Task: estimate the PBEsol result for Ca₃VO₄ (Pm-3m).
Answer: B_0 130 GPa

Task: estimate the PBE result for Sr₄Fe₃Au₆In₁₃ (P-6m2).
Answer: formation energy from the elements -0.3 eV/atom